Computed values

At the ωB97M-V//r2SCAN+rVV10 level, tetrakis(dimethylamido)zirconium adsorbed on a full inhibitor layer of acetic acid (bound by AcOH + OH* → C2H3O2* + H2O; 3.4 per nm²), less one molecule per cell, on a-SiO2 with an OH site density of 4.1 sites/nm² (cell footprint 1.45 nm²) (remark: not checked against measurements; one patch of a glass that a learned potential made; the slab has a lower form) shows a molecular E_ads, negative for exothermic adsorption of -1.08 eV.